At the DFT-r2SCAN level, a Si dangling bond with threefold C back-bonding near the nitrided SiO2/4H-SiC interfaces on the polar c-plane faces (0.7 Å into the 4H-SiC from interface 1, the Si face, (0001), of 4H-SiC against nitrided SiO2, total charge +1, reaction: Si-H → bare Si + H in a nearby bond) (remark: one path at one site in one model; the same calculation in HSE06 missed its lab check) shows an energy of the transition state relative to the neutral passivated site alone and a hole at the valence edge of 4H-SiC of 2.84 eV and an energy of the final state relative to the neutral passivated site alone and a hole at the valence edge of 4H-SiC of 2.73 eV.